Simulation summary

compound  case  theory  remark  change from spin-orbit coupling in the Fermi level's depth in the band (undoped host with as many holes in rigid bands) [eV]
CdTe (space group F-43m) doped with 4.5×10²⁰ cm⁻³ N occupying 3.12% of the Te sublattice  periodically repeated neutral impurities, r2SCAN+rVV10 lattice of the pure host  DFT (r2SCAN)  not checked against measurements  0.107